Simulation summary

Task: estimate the DFT-HSE06 result for a palladium-for-gallium substitution in beta-Ga₂O₃ (charge -1, spin 1, on the Ga site with 6 O at a mean 2.00 Å, about Cs symmetry, nucleus: Ga with 4 O at 1.79 to 1.87 Å, 3.4 Å from the atom with the most spin, mean of 2 alike) (remark: the isotropic part lacks core polarization).
Answer: Fermi contact term for ⁶⁹Ga 9.47 MHz and dipolar hyperfine coupling T(⁶⁹Ga) (A∥ = A_iso + 2T) 1.01 MHz

Task: estimate the DD-PBE0 on HSE06 geometries result for the cadmium-fluorine pair (Cd_Ga–Fᵢ) in GaN (charge -1, spin 1/2, about C1 symmetry, nucleus: Ga with 4 N at 1.93 to 1.95 Å, 4.54 Å from the atom with the most spin) (remark: the isotropic part lacks core polarization).
Answer: Fermi contact term for ⁶⁹Ga 11.4 MHz and dipolar hyperfine coupling T(⁶⁹Ga) (A∥ = A_iso + 2T) 4.70 MHz

Task: estimate the r2SCAN on HSE06 geometries result for B on Ga's site next to interstitial H in zinc-blende GaAs in F-43m (charge 0, spin 1/2, about C3v symmetry, nucleus: Ga with 4 As at 2.45 Å, 6.59 Å from the atom with the most spin, mean of 3 alike) (remark: the isotropic part lacks core polarization; in a test radical the isotropic part was over 25% off the all-electron value).
Answer: Fermi contact term for ⁶⁹Ga 29.4 MHz and dipolar hyperfine coupling T(⁶⁹Ga) (A∥ = A_iso + 2T) 1.40 MHz